Calculated properties

* SnFe4Mn2Si (space group P4/mmm), superlattice with 1/1 periodicity: WC enthalpy of formation -0.14 eV/atom
* Al3CuAg2Mo2 (space group P4mm): PET-MAD-S 1.6 (machine-learned potential) enthalpy of formation 0.11 eV/atom
* In4Ir (space group Fmmm): mBEEF computed VBM–CBM gap 0.00 eV
* Cu2SrBaSi4 (space group Amm2), superlattice with 1/1 periodicity: DFT-PBEsol enthalpy of formation -0.37 eV/atom
* Cd4MgHgSe4Te2 (space group Pmn21), 2 + 2 superlattice: hybrid DFT (HSE06) average distance from Mg to its 4 nearest neighbors 2.690 Å
* W2Ta (space group Fd-3m): MS2 electronic DOS in a window of about ±0.4 eV centered on the Fermi energy 0.900 states/eV per atom
* SiGeO4 (space group P21), 2 + 2 superlattice: DD-RSH-CAM computed VBM–CBM gap 9.42 eV
* BiZn2CdSb (space group P-3m1), superlattice with 2/2 periodicity: DFT (r2SCAN) enthalpy of formation 0.04 eV/atom